DFT results

crystal  space group  case  experiment  functional  result
ZnGeS2  P3m1  lattice fixed to that of ZnGeSe2  -  rev-vdW-DF2  lowest optical-branch frequency at the BZ center (negative for an imaginary mode) 40.54 cm⁻¹
TaIr2Cu  I4/mmm  +1.6% biaxial strain in the (001) plane, other dimensions held  -  PET-MAD-S 1.6 (machine-learned potential)  lowest optical-branch frequency at the BZ center (negative for an imaginary mode) 123.4 cm⁻¹
chalcopyrite CuAlSe2  I-42d  +1% biaxial strain in the (100) plane  unstrained CuAlSe2 (chalcopyrite, I-42d): electronic permittivity = 6.3 (from refractive index squared), refractive index = 2.6  r²SCAN  lowest optical-branch frequency at the BZ center (negative for an imaginary mode) 65.00 cm⁻¹; mean electronic dielectric constant ε_∞ 6.974; static refractive index n(0) averaged over directions 2.641
Zr2P2O  C2/m  -  -  GGA-PBEsol  lowest optical-branch frequency at the BZ center (negative for an imaginary mode) 103.5 cm⁻¹